We ran GGA-PBEsol on SnSi3C4 (P-43m) and found that its volume per atom is 11.6 Å^3/atom.